Calculated properties

the reactant complex of the gas-phase abstraction MoOF4 + SiCl3 → MoOF3 + SiCl3F, doublet / PW6B95-D3(BJ)//ωB97X-D3(BJ) (remark: not checked against measurements) / H(298 K) − ΣH(free reactants, 298 K) -22.0 kJ mol⁻¹